Q: What does r²SCAN give for an O atom (bonded to 3 In; to 4 In without the defect; 2.33 Å from the defect) at an O vacancy (charge 0; the missing O was bonded to 2 In and 1 Zn; nearest metals In at 1.8 Å, Zn at 2.1 Å, In at 2.5 Å, Ga at 3.1 Å and Ga at 3.6 Å) in InGaZnO4 in a low-density amorphous state at 5.24 g/cm³ (remark: such values missed their lab check; a learned potential made the glass)?
A: The ¹⁷O NMR quadrupolar coupling parameter C_Q is 4.68 MHz and the EFG tensor asymmetry is 0.26.